DFT results

Crystal  Space group  Theory  Result
Sr3IrO6  P2_1/c  DFT (r2SCAN)  absolute local spin moment on Ir including SOC 1.13 μ_B; absolute local spin moment on O including SOC 0.15 μ_B
NiPt4Cu  P4/mmm  DFT (r2SCAN)  absolute local spin moment on Ni including SOC 1.05 μ_B; net spin magnetic moment including spin–orbit interaction 1.79 μB per formula unit
PaVO4  Cmmm  DFT (r2SCAN)  absolute local spin moment on V including SOC 1.49 μ_B; net spin magnetic moment including spin–orbit interaction 2.00 μB per formula unit
NiPt  Pmc2_1  DFT (r2SCAN)  absolute local spin moment on Ni including SOC 0.97 μ_B; absolute local spin moment on Pt including SOC 0.33 μ_B; net spin magnetic moment including spin–orbit interaction 1.22 μB per formula unit
Ru(TeO3)2  P2_1/c  DFT (r2SCAN)  absolute local spin moment on Ru including SOC 1.12 μ_B
BaHgMnCl4  P2_1/m  r2SCAN+U+rVV10  absolute local spin moment on Mn including SOC 4.29 μ_B
InRhSbO6  P-31c  DFT (r2SCAN)  absolute local spin moment on Rh including SOC 0.46 μ_B; net spin magnetic moment including spin–orbit interaction 0.98 μB per formula unit
TlCoScCl6  C2  r2SCAN+U+rVV10  absolute local spin moment on Co including SOC 2.67 μ_B
Cs3Sr2NpO6  C2/m  DFT (r2SCAN)  absolute local spin moment on Np including SOC 1.69 μ_B; net spin magnetic moment including spin–orbit interaction 1.86 μB per formula unit
rock-salt MnTe  -  r2SCAN+rVV10  absolute local spin moment on Mn including SOC 4.38 μ_B
TlAgFe2Cl8  R-3  r2SCAN+U+rVV10  absolute local spin moment on Fe including SOC 3.87 μ_B; absolute local spin moment on Cl including SOC 0.14 μ_B
CsNpSeS  P-3m1  r2SCAN+rVV10  absolute local spin moment on Np including SOC 3.55 μ_B; net spin magnetic moment including spin–orbit interaction 3.87 μB per formula unit
GdNpSe4  Imm2  r2SCAN+rVV10  absolute local spin moment on Gd including SOC 6.96 μ_B; absolute local spin moment on Np including SOC 3.08 μ_B
CmNi2Pt3  P6/mmm  DFT (r2SCAN)  Cm-site μ_spin magnitude (incl. SO coupling) 6.67 μ_B; net spin magnetic moment including spin–orbit interaction 6.72 μB per formula unit
Nb3V3Sn2  R32  DFT (r2SCAN)  absolute local spin moment on Nb including SOC 0.24 μ_B; absolute local spin moment on V including SOC 1.00 μ_B; net spin magnetic moment including spin–orbit interaction 2.46 μB per formula unit
Mg2CoWO6  P2_1/c  r2SCAN+U  absolute local spin moment on Co including SOC 2.56 μ_B
Ra2LaCu2TaO8  P4/mmm  r2SCAN+U  absolute local spin moment on Cu including SOC 0.59 μ_B
Ba2NpTaO6  C2/m  r2SCAN+U  absolute local spin moment on Np including SOC 3.20 μ_B
Li2CeHfSe4  P2/m  DFT (r2SCAN)  absolute local spin moment on Ce including SOC 1.04 μ_B; absolute local spin moment on Hf including SOC 0.17 μ_B; net spin magnetic moment including spin–orbit interaction 1.49 μB per formula unit
TlPdGaF6  P312  DFT (r2SCAN)  absolute local spin moment on Pd including SOC 1.42 μ_B
MnPaReO6  P-31c  r2SCAN+U  absolute local spin moment on Mn including SOC 4.22 μ_B; absolute local spin moment on Re including SOC 0.74 μ_B; net spin magnetic moment including spin–orbit interaction 3.06 μB per formula unit
Li3Cr2US6  C2/m  DFT (r2SCAN)  absolute local spin moment on Cr including SOC 3.08 μ_B; absolute local spin moment on U including SOC 2.00 μ_B; net spin magnetic moment including spin–orbit interaction 8.88 μB per formula unit
AgNpO2(SeO3)  P-1  DFT (r2SCAN)  absolute local spin moment on Np including SOC 1.50 μ_B; net spin magnetic moment including spin–orbit interaction 1.89 μB per formula unit
MnIn2OsO8  Cmmm  r2SCAN+U  absolute local spin moment on Mn including SOC 3.39 μ_B; absolute local spin moment on Os including SOC 0.38 μ_B